We ran r2SCAN+rVV10 on Rh(001) on Ca-ended CaZrO3(010) (orthorhombic perovskite structure) and found that its spacing is 2.29 Å.
When La5Ga2Bi (space group I4/mcm) is calculated with DFT (r2SCAN), the shear modulus is 22 GPa and the Young's modulus is 56 GPa.
We ran r2SCAN with HSE06 band edges on a film of Nb on GaAs(001) (remark: this method failed a lab check: a barrier's change between two contacts on one III–V crystal; this method failed a lab check: a barrier's change between two nitrides or other such compounds on Si or Ge) and found that its electron barrier is 0.627 eV and its hole barrier is 0.598 eV. In the lab, Nb on GaAs shows a Schottky barrier for electrons of 0.77 eV (film, 1e+16 carriers per cm³, MOCVD-grown GaAs, metal deposited in UHV, I-V).
We ran r2SCAN+rVV10 with HSE06 band edges on Sc4C3(100) [I-43d]/YN(100) [Fm-3m] and found that its valence offset (film less substrate) is 1.71 eV and its conduction offset (film less substrate) is 1.62 eV.
We ran r2SCAN+rVV10 on PbTiO3(100) [P4mm] with a SrPd5(10-10) [P6/mmm] overlayer and found that its shortest distance across is 2.15 Å and its interface dipole is -0.751 eV.
We ran HSE06 + spin-orbit coupling on the junction between In0.3125Al0.125Ga0.5625As and In0.4375Al0.5Ga0.0625As, coherently strained to (001)-oriented In0.375Al0.625As and found that its electron barrier from the first layer into the second is 0.299 eV, its hole barrier from the first layer into the second is 0.225 eV, its calculated first layer's gap is 0.946 eV and its calculated second layer's gap is 1.47 eV.
When ML MoSSe (Se side down) contacted by CoSi2(110) is calculated with r2SCAN+rVV10, the unrelaxed work of separation is 0.581 J/m², the spacing is 2.91 Å, the work function of the contact is 5.04 eV and the change of vacuum level on adding the sheet is 0.164 eV.
When I4/mmm HfH2(112) on P3121 AlPO4(0001) is calculated with r2SCAN+rVV10, the shortest distance across is 2.02 Å and the interface dipole is -2.57 eV.
We ran r2SCAN+rVV10 with HSE06 band edges on CoAl2O4(110) [Fd-3m]/Si(110) [Fd-3m] and found that its valence offset (film less substrate) is -2.36 eV and its conduction offset (film less substrate) is 1.61 eV.
We ran r2SCAN+rVV10 with HSE06 band edges on a Pd3Te2(010) [Cmcm] contact to Lu2SiO5(11-1) [C2/c] (remark: this method failed a lab check: a barrier's change between two metals on one substrate) and found that its electron barrier is 3.09 eV and its hole barrier is 3.43 eV.
When BN(0001) [P6_3/mmc]/ScN(100) [Fm-3m] is calculated with r2SCAN+rVV10 with HSE06 band edges, the valence offset (film less substrate) is -3.03 eV and the conduction offset (film less substrate) is 1.57 eV.
We ran DFT (r2SCAN) on wurtzite-derived Mg2PN3 and found that its net moment is 0.00 μB per atom.
We ran r2SCAN+rVV10 on NaBr(100) [Fm-3m] with a BaZrN2(001) [P4/nmm] overlayer and found that its work of separation is 0.650 J/m², its shortest distance across is 2.80 Å and its interface dipole is -1.81 eV.
We ran r2SCAN+rVV10 with HSE06 band edges on an IrO2(110) [P4_2/mnm] contact to MgF2(110) [P4_2/mnm] (remark: this method failed a lab check: a barrier's change between two metals on one substrate) and found that its electron barrier is 4.22 eV and its hole barrier is 5.41 eV.
We ran r2SCAN+rVV10 with HSE06 band edges on Ge2As2Te5(0001) [P-3m1]/BaAl2O4(0001) [P6_322] and found that its valence offset (film less substrate) is 2.31 eV and its conduction offset (film less substrate) is -2.88 eV.
When a Ti5Al2C3(0001) [R-3m] contact to SrS(100) [Fm-3m] is calculated with r2SCAN+rVV10 with HSE06 band edges (remark: this method failed a lab check: a barrier's change between two metals on one substrate), the electron barrier is 0.0471 eV and the hole barrier is 3.37 eV.
We ran r2SCAN+rVV10 on I-42d ZnSnAs2(110) on F-43m GaSb(110) and found that its work of separation is 1.45 J/m², its shortest distance across is 2.45 Å and its interface dipole is 0.168 eV.
When MoO2(100) [P4_2/mnm] with a Sb(0001) [R-3m] overlayer, lattice match 2 is calculated with r2SCAN+rVV10, the work of separation is 0.373 J/m², the shortest distance across is 2.83 Å and the contact potential is -2.07 eV.
When MgH2(110) [P4_2/mnm]/InP(110) [F-43m] is calculated with r2SCAN+rVV10 with HSE06 band edges, the valence offset (film less substrate) is -2.26 eV and the conduction offset (film less substrate) is 1.24 eV.
We ran r2SCAN+U on NiGeTeO6 (space group P-31c, trigonal) and found that its largest atomic moment is 1.76 μB, its magnetisation is 0.00 T and its lead of parallel spins over the best other order is -6 meV per magnetic atom.
When Fm-3m ZrN(100) on P63mc CdSe(11-20) is calculated with r2SCAN+rVV10 (remark: this method failed a lab check: work of separation), the work of separation is 0.902 J/m².
We ran HSE06 + spin-orbit coupling on the junction between Si and Si1−xGex (x = 0.5), coherently strained to (001)-oriented Si0.75Ge0.25 and found that its electron barrier from the first layer into the second is 0.338 eV, its hole barrier from the first layer into the second is -0.397 eV, its calculated first layer's gap is 0.961 eV and its calculated second layer's gap is 0.902 eV. Measurements on the interface of Si with Si0.5Ge0.5 find a conduction band offset of 60 meV, or 0.06 eV (in size, film, 298 K, superlattice layers thicker than critical thickness, approximate, I-V transport) and a valence band offset of 360 meV (Si0.5Ge0.5's edge is the higher, film, strained, on unstrained Si (y = 0), error 60 meV, in situ x-ray photoemission).
When YPd3(111) [Pm-3m] with a Pt(111) [Fm-3m] overlayer is calculated with r2SCAN+rVV10, the work of separation is 3.64 J/m², the shortest distance across is 2.60 Å and the contact potential is 1.72 eV.
We ran DFT (r2SCAN) on ReB2-type MnB2 (space group P63/mmc) (no spin) and found that its energy of formation is -0.23 eV per atom. Experiment gives MnB2 (P6/mmm) a formation enthalpy of -94.2 kJ/mol (298 K).